formula; case; theory; remark; specific resistance added to the clean boundary's [fΩ m²]; specific resistance [fΩ m²]; mean electron reflection probability [%]; Landauer conductance per area [×10¹⁵ S/m²]
Mg at the Σ7 (321) symmetric tilt boundary with a [1̄11] tilt axis in fcc iridium; Ir-site substitution, solute areal density 3.62 nm⁻²; r2SCAN + Landauer transport; "this method missed its lab check on pure metals' clean boundaries; the solute changed the boundary's structure; may not be converged"; 0.143; 0.898; 64.3; 0.7159
RuAl (CsCl-type) Σ7(321)[1̄11] STGB with Co substituted for Ru; 3.0 at/nm² of solute; PBEsol + Landauer transport; "the same calculation in r2SCAN missed its lab check on pure metals' clean boundaries; the functionals differ widely on the added resistance; what a magnetic solute adds depends strongly on the functional; the functionals differ on the solute's moment; may not be converged; its magnetic state is unsure"; -0.21; 0.860; 54.1; 0.6286
Ta-decorated Σ13 [1̄11](431) symmetrical tilt boundary in fcc copper; Cu-site substitution, solute areal density 3.07 nm⁻²; LAK + Landauer transport; "the same calculation in r2SCAN missed its lab check on pure metals' clean boundaries; may not be converged"; 0.491; 0.638; 42.4; 0.6643
W substituting for Al at the Σ5 (310)[001] symmetric tilt grain boundary in θ-CuAl2; 2.2 at/nm² of solute; LAK + Landauer transport; "the same calculation in r2SCAN missed its lab check on pure metals' clean boundaries; may include another fault beside the boundary; may not be converged"; 0.468; 0.992; 47.4; 0.4777
Ta at the Σ3 (112) coherent twin (symmetric tilt about [11̄0]) in bcc W; W-site substitution, solute areal density 2.71 nm⁻²; LAK + Landauer transport; "the same calculation in r2SCAN missed its lab check on pure metals' clean boundaries; the solute hardly binds there; the solute's site lies off the boundary plane; may not be converged"; 0.13; 1.24; 47.5; 0.3841
Mn on Si sites of the (131) twin boundary in the C54 polymorph of TiSi₂; 1.37 solute atoms per nm², axes named a < b < c; PBEsol + Landauer transport; "the same calculation in r2SCAN missed its lab check on pure metals' clean boundaries; what a magnetic solute adds depends strongly on the functional; may not be converged"; -0.040; 1.88; 54.0; 0.2865
Mg-decorated Σ17 [001](530) symmetric tilt GB of bcc-Mo; Mo-site substitution, solute areal density 3.46 nm⁻²; PBEsol + Landauer transport; "the same calculation in r2SCAN missed its lab check on pure metals' clean boundaries; may not be converged"; 0.233; 1.04; 56.3; 0.5399
W on the Ni site at the Σ3 (111)[11̄0] symmetric tilt grain boundary of CsCl-type NiAl; 7.04 at/nm² of solute; PBEsol + Landauer transport; "the same calculation in r2SCAN missed its lab check on pure metals' clean boundaries; may not be converged"; -0.047; 0.632; 40.6; 0.6428
fcc Rh Σ3(112)[11̄0] symmetric tilt GB with Mg solute; Rh-site substitution, solute areal density 1.41 nm⁻²; PBEsol + Landauer transport; "the same calculation in r2SCAN missed its lab check on pure metals' clean boundaries; may not be converged"; 0.035; 0.420; 49.1; 1.168
Mg at the Σ5 (310)[001] symmetric tilt grain boundary in fcc Al; substituting for Al, 3.96 solute atoms per nm²; PBEsol + Landauer transport; "the same calculation in r2SCAN missed its lab check on pure metals' clean boundaries; may not be converged"; 0.108; 0.425; 39.2; 0.9222